Task: estimate the r2SCAN result for PtAl2 in Fm-3m (remark: not checked against measurements).
Answer: E<sub>f</sub>(Schottky) per formula unit, defects at infinite separation 5.93 eV, antisite defect pair formation energy in the dilute limit, without binding energy 3.97 eV, Pt Frenkel pair formation energy for well-separated defects 2.30 eV and Al Frenkel pair formation energy for well-separated defects 2.57 eV